Calculated properties

Within r2SCAN, Er3InO in Pm-3m is found to have a density of states within about 0.2 eV of the Fermi level of 1.431 states/eV per atom, a spin polarisation near the Fermi level of -71.40 % and a largest spin moment on one atom of 2.611 μB.

Within PBEsol+DMFT, BaSrCrTaO6 in F-43m (at 2 GPa) (remark: not the ground state) is found to have a largest lasting moment of a d shell in the paramagnet of 2.892 μB and a largest instantaneous moment of a d shell of 3.043 μB.

Ba2AsI in R-3m was studied in PET-OMAD-S (machine-learned potential), where its bulk modulus equals 24 GPa.

Within r2SCAN+rVV10, Ti2ZnCl4 in C2/m (at 2 GPa) is found to have a volume of 21.4 Å³/atom.

Zr2Co2Ag in C2/m was studied in r2SCAN, where its volume equals 16.5 Å³/atom.

FeGaSn in F-43m was studied in PBEsol (remark: not the ground state; doubtful), where its lowest optical phonon at the zone centre (negative if imaginary) equals 159.0 cm⁻¹.

Sn2Ge2SSe3 in R3m (+1.5% uniaxial strain along [11-20], other dimensions held) was studied in MACE-MPA-0 (machine-learned potential) (remark: without LO-TO splitting), where its highest zone-center phonon equals 220 cm-1.

CdZn3Se3Te in Cm was studied in MACE-MPA-0 (machine-learned potential), where its bulk modulus equals 46 GPa.

Within PET-OMAD-S (machine-learned potential), MgIn3 in I4/mmm (on the lattice of TiIn3) (remark: without LO-TO splitting) is found to have a highest zone-center phonon of 233 cm-1.

Within PET-OMAD-S (machine-learned potential), CuPt-ordered InGaAs2 is found to have a volume of 25.5 Å³/atom.

Within r2SCAN, Zr3C2S in P63/mmc is found to have a calculated band gap of 0.00 eV.

Within MACE-MPA-0 (machine-learned potential), Ta4SbC2As in P-6m2 is found to have a volume of 15.0 Å³/atom.